Computed values

Task: estimate the SevenNet-0 (machine-learned potential) result for monoclinic Cu2HgSiSeTe3 (space group Cm).
Answer: lowest optical phonon at the zone centre (negative if imaginary) 31.90 cm⁻¹

Q: What does DFT (PBEsol) give for tetragonal AgInPb5 (space group P4/mmm)?
A: The lowest optical phonon at the zone centre (negative if imaginary) is 29.73 cm⁻¹.